At the HSE06 level, a niobium–lanthanum defect pair (Nb_Zr–La_Zr) in monoclinic zirconia (No. 14) (charge -1, spin 1/2, about C1 symmetry, nucleus: Zr with 7 O at 2.06 to 2.27 Å, 3.4 Å from the atom with the most spin) (remark: hardly checked against measurements for such a metal; the isotropic part is numerically unsure by about 3 MHz; the isotropic part lacks core polarization) shows an isotropic component of the ⁹¹Zr hyperfine tensor of -10.8 MHz.